With DFT (PBEsol), we obtain for a (101̄0)-oriented hexagonal zinc telluride surface in #186 (film 7.4 angstroms in thickness) an average distance from each atom to its closest neighbor of 2.565 Å, a film thickness t from the outermost nuclear positions of 5.457 Å and a shortest interatomic distance of 2.525 Å.
Calculations on the (010) surface of Pb3Se2Te in P21/m (6.6 Å film) with DFT (PBEsol) yield an average distance from each atom to its closest neighbor of 2.814 Å, a film thickness t from the outermost nuclear positions of 4.553 Å and a shortest interatomic distance of 2.651 Å.